ZrTi2NbO8 (space group P-1, #2) / DFT (PBE) (remark: doubtful) / electronic density of states near the Fermi level (within about 0.4 eV) 0.342 states/eV per atom / spin polarisation in the vicinity of the Fermi level 38.32 %
MoZrCrN3 (space group P3m1, #156), on the lattice of HfZrCrN3 / DFT (PBE) / electronic density of states near the Fermi level (within about 0.4 eV) 0.477 states/eV per atom / largest single-site spin moment (m_max) 2.225 μB
WSn3S3Se5 (space group P3m1, #156) / r²SCAN+rVV10 / electronic density of states near the Fermi level (within about 0.4 eV) 0.214 states/eV per atom
AgCu4As3S4 (space group Pm, #6), at 8 GPa / r2SCAN meta-GGA / electronic density of states near the Fermi level (within about 0.4 eV) 0.240 states/eV per atom
Pt2HgTe3 (space group P-3m1, #164) / DFT (PBEsol) / electronic density of states near the Fermi level (within about 0.4 eV) 0.261 states/eV per atom
NbW2MoSe8 (space group Imm2, #44), +2.25% biaxial strain in the (010) plane / GFN1-xTB (tight binding) / electronic density of states near the Fermi level (within about 0.4 eV) 0.321 states/eV per atom / energy difference ΔE with respect to the unstrained lattice 9.808 meV/atom / mean biaxial stress (tension positive) 3.494 GPa
MnFeNiO4 (space group Imma, #74), at 7.5 GPa / DFT (PBEsol) / electronic density of states near the Fermi level (within about 0.4 eV) 0.375 states/eV per atom / largest single-site spin moment (m_max) 3.319 μB
WNb3S7Se (space group P3m1, #156) / DFT (PBE) (remark: doubtful) / electronic density of states near the Fermi level (within about 0.4 eV) 0.525 states/eV per atom
ZrPt3Se8 (space group C2/m), +1.5% uniaxial strain along [001] / PBE+D3(BJ) / electronic density of states near the Fermi level (within about 0.4 eV) 0.261 states/eV per atom / energy difference ΔE with respect to the unstrained lattice 1.231 meV/atom / applied uniaxial stress (σ > 0 for tension) 1.169 GPa
ZnNi2O4 (space group Imma, #74), -2.25% uniaxial strain along [100] / DFT (PBE) / electronic density of states near the Fermi level (within about 0.4 eV) 0.531 states/eV per atom / spin polarisation in the vicinity of the Fermi level 8.38 % / largest single-site spin moment (m_max) 0.995 μB / energy difference ΔE with respect to the unstrained lattice 1.984 meV/atom / applied uniaxial stress (σ > 0 for tension) -3.263 GPa
Zr4Al3C6 (space group P63/mmc, #194), -1.5% uniaxial strain along [0001] / AM05 / electronic density of states near the Fermi level (within about 0.4 eV) 0.095 states/eV per atom
GeGa4Te7 (space group P-3m1, #164), -2% uniaxial strain along [1-100] / rev-vdW-DF2 (remark: doubtful) / electronic density of states near the Fermi level (within about 0.4 eV) 0.470 states/eV per atom / energy difference ΔE with respect to the unstrained lattice 1.107 meV/atom
Ta2WC3 (space group Cmcm, #63) / r²SCAN+D3(BJ) / electronic density of states near the Fermi level (within about 0.4 eV) 0.367 states/eV per atom
SbB5N6 (space group P-6m2) / DFT-LDA / electronic density of states near the Fermi level (within about 0.4 eV) 0.155 states/eV per atom
MoSn3S8 (space group R-3m, #166) / PW91 / electronic density of states near the Fermi level (within about 0.4 eV) 0.478 states/eV per atom
ordered Hf0.5Zr0.5TaO4 (space group P-4m2, #115) / r²SCAN+rVV10 (remark: doubtful) / electronic density of states near the Fermi level (within about 0.4 eV) 0.536 states/eV per atom
AuAg9InSn (space group P4mm, #99), -1% uniaxial strain along [001] / DFT (PBE) / electronic density of states near the Fermi level (within about 0.4 eV) 0.293 states/eV per atom / energy difference ΔE with respect to the unstrained lattice 0.160 meV/atom / applied uniaxial stress (σ > 0 for tension) -0.393 GPa
AuPd2NiSi4 (space group Pm, #6) / DFT (PBEsol) / electronic density of states near the Fermi level (within about 0.4 eV) 0.346 states/eV per atom
TiRu3O8 (space group P2/m, #10), -3% biaxial strain in the (001) plane / DFT (PBEsol) / electronic density of states near the Fermi level (within about 0.4 eV) 0.660 states/eV per atom / energy difference ΔE with respect to the unstrained lattice 16.23 meV/atom / mean biaxial stress (tension positive) -7.595 GPa
W2MoN3 (space group R3, #146), +1.6% biaxial strain in the (0001) plane / DFT (PBEsol) / electronic density of states near the Fermi level (within about 0.4 eV) 0.680 states/eV per atom / energy difference ΔE with respect to the unstrained lattice 6.169 meV/atom / mean biaxial stress (tension positive) 5.637 GPa
TaAl5 (space group P6322, #182) / DFT (PBEsol) (remark: doubtful) / electronic density of states near the Fermi level (within about 0.4 eV) 0.468 states/eV per atom
TaW3S8 (space group Cm), +2% biaxial strain in the (100) plane / DFT (PBE) (remark: doubtful) / electronic density of states near the Fermi level (within about 0.4 eV) 0.214 states/eV per atom
Re3MoO12 (space group Im-3m, #229) / r2SCAN meta-GGA (remark: doubtful) / electronic density of states near the Fermi level (within about 0.4 eV) 0.198 states/eV per atom
Mn2ZnS3 (space group C2/m, #12), Immm order / DFT (PBEsol) (remark: not the ground state) / electronic density of states near the Fermi level (within about 0.4 eV) 0.528 states/eV per atom / spin polarisation in the vicinity of the Fermi level -18.55 % / largest single-site spin moment (m_max) 3.777 μB
HfNb3N4 (space group C2/c) / r²SCAN+rVV10 / electronic density of states near the Fermi level (within about 0.4 eV) 0.294 states/eV per atom
AgS (space group C2/c) / DFT (PBEsol) / electronic density of states near the Fermi level (within about 0.4 eV) 0.377 states/eV per atom
ordered Hf0.5Ti0.5VO4 (space group P2, #3) / r2SCAN meta-GGA / electronic density of states near the Fermi level (within about 0.4 eV) 0.258 states/eV per atom / spin polarisation in the vicinity of the Fermi level 99.94 % / largest single-site spin moment (m_max) 1.092 μB
HfWTi2O8 (space group Cmmm, #65), -1% uniaxial strain along [100] / r2SCAN meta-GGA / electronic density of states near the Fermi level (within about 0.4 eV) 0.313 states/eV per atom / spin polarisation in the vicinity of the Fermi level 71.52 % / largest single-site spin moment (m_max) 0.581 μB / energy difference ΔE with respect to the unstrained lattice 1.654 meV/atom / applied uniaxial stress (σ > 0 for tension) -4.865 GPa
ordered Si3.5Ge1.5C2 (space group Imm2, #44), +3% biaxial strain in the (001) plane, other dimensions held / DFT (PBE) / electronic density of states near the Fermi level (within about 0.4 eV) 0.141 states/eV per atom
CuZnO2 (space group F-43m, #216) / r2SCAN meta-GGA / electronic density of states near the Fermi level (within about 0.4 eV) 0.679 states/eV per atom
RuCoNi2Si8 (space group Cm, #8) / DFT (PBE) / electronic density of states near the Fermi level (within about 0.4 eV) 0.272 states/eV per atom
ReMo3S8 (space group Imm2, #44) / GFN1-xTB (tight binding) (remark: doubtful: it relaxed to a cell whose proportions differ from the given one's by over 8%) / electronic density of states near the Fermi level (within about 0.4 eV) 0.229 states/eV per atom